Simulation summary

crystal  space group  theory  least direct gap by evGW0 [eV]
CuSi₂P₃  No. 9  evGW0 from PBE  0.88